DFT results

hydrogenated amorphous silicon carbonitride (a-SiCN:H, 21 at.% H, Si46N32C26H28 cell), reaction Si-H + NH3 → Si-NH2 + H2 of one molecule with one Si-H bond, at one 1.49 Å bond picked for a low product, with the attacked Si bonded to 1 H, 2 N and 1 C, and the leaving H to 1 Si, in the product; r2SCAN+rVV10 (remark: the glass is a bond-switching model); distance from the attacked Si to the molecule's N: 1.72 Å
amorphous SiO2 containing one OH for every six silicon atoms (simulated as Si36O75H6), reaction Si-OH + NH3 → Si-NH2 + H2O of one molecule with one Si-OH bond, at one 1.61 Å bond picked as typical, with the attacked Si bonded to 4 O, and the leaving O to 1 H and 1 Si at an angle of 119° to the bond, in the product; r2SCAN+rVV10 (remark: the glass is a bond-switching model); distance from the attacked Si to the molecule's N: 1.68 Å